Computed values

crystal; symmetry; theory; result
ScPdAg; I4mm; PET-OMat-S (machine-learned potential); formation energy from the elements -0.60 eV/atom
Nb-Ru compound Nb3Ru; Immm; LDA; "near-Fermi-level density of states (DOS, window half-width ≈ 0.2 eV) 0.603 states/eV per atom; avg. Fermi velocity vF 5.290 10⁵ m/s"